Crystal, Symmetry, Case, Method, Remark, Result
4H-SiC, P63mc, "interstitial C, 4H polytype, charge -1, spin 1/2, about Cs symmetry, nucleus: Si with 4 C at 1.78 to 1.90 Å, 2.53 Å from the atom with the most spin, mean of 2 alike", PBEsol on HSE06 geometries, -, net spin on the atom (in its Voronoi cell) 0.037 electrons
c-elemental silicon, -, "substitutional Au dopant, charge +1, spin 1, about Cs symmetry, nucleus: Si with 4 Si at 2.35 to 2.36 Å, 5.95 Å from the atom with the most spin, mean of 2 alike", HSE06, the ground state is unsure, net spin on the atom (in its Voronoi cell) 0.030 electrons; net s spin on the atom (in its PAW sphere) 0.002 electrons; net p spin on the atom (in its PAW sphere) 0.013 electrons; net d spin on the atom (in its PAW sphere) 0.001 electrons
ferroelectric orthorhombic hafnium dioxide, -, "H interstitial defect, charge 0, spin 1/2, about C1 symmetry, nucleus: Hf with 7 O at 2.08 to 2.25 Å and 1 H at 2.54 Å, 2.54 Å from the atom with the most spin", DD-PBE0 on HSE06 geometries, this charge is never the stable one; the electron may be partly the host's own, net spin on the atom (in its Voronoi cell) 0.181 electrons